rhombohedral Cr6LaS8 (space group R-3), neutral B interstitial defect (B(i)), 30-site supercell
functional: PBEsol
mean density of states in a window of roughly ±0.4 eV centred on E_F: 0.457 states/eV per atom

Ti5In2Sb (space group I4/mmm), neutral Sb vacancy, 32-atom cell
functional: TM
mean density of states in a window of roughly ±0.4 eV centred on E_F: 1.068 states/eV per atom

Ta2ZnBr6 (space group C2/m)
functional: r2SCAN+D3(BJ)
remark: doubtful: the average over energy may be far from the value at the Fermi level itself, and can even change the other way
mean density of states in a window of roughly ±0.4 eV centred on E_F: 0.391 states/eV per atom

rhombohedral W7MoNb13Hf7C21 (space group R3)
functional: rev-vdW-DF2
mean density of states in a window of roughly ±0.4 eV centred on E_F: 0.344 states/eV per atom

Y4SiPTe2 (space group P2/m), In substituting for Si, 1 in 4
functional: PBEsol
mean density of states in a window of roughly ±0.4 eV centred on E_F: 0.323 states/eV per atom

monoclinic Al8Cu4La (space group C2/m), Cd-for-Al substitution (Cd(Al)) (14-fold site), 1 out of 16
functional: mBEEF
mean density of states in a window of roughly ±0.4 eV centred on E_F: 0.263 states/eV per atom

monoclinic Rh2Au2Sr3Ge4 (space group C2/m), Co-for-Rh substitution (Co(Rh)), 1 out of 6
functional: PBEsol
mean density of states in a window of roughly ±0.4 eV centred on E_F: 0.476 states/eV per atom
spin polarization ratio near the Fermi energy: 2.12 %
total magnetic moment per cell: 0.397 μ_B
maximum site-projected spin moment: 0.380 μ_B

rhombohedral HgCd2O3 (space group R-3m)
functional: LDA
mean density of states in a window of roughly ±0.4 eV centred on E_F: 0.228 states/eV per atom

monoclinic Al6Co3RhRu2 (space group Pm), neutral missing Co atom (v(Co)) (site 1 of 3), 36-site supercell
functional: HISS
mean density of states in a window of roughly ±0.4 eV centred on E_F: 0.172 states/eV per atom

tetragonal IrRuLaP2 (space group I-4m2)
functional: rVV10+SOC
mean density of states in a window of roughly ±0.4 eV centred on E_F: 0.517 states/eV per atom

orthorhombic Ti5SiCN3 (space group Imm2)
functional: BEEF-vdW
mean density of states in a window of roughly ±0.4 eV centred on E_F: 0.460 states/eV per atom

AuCu5Sn6 (space group R-3), As substituting for Sn, 1 in 12
functional: PBEsol
mean density of states in a window of roughly ±0.4 eV centred on E_F: 0.343 states/eV per atom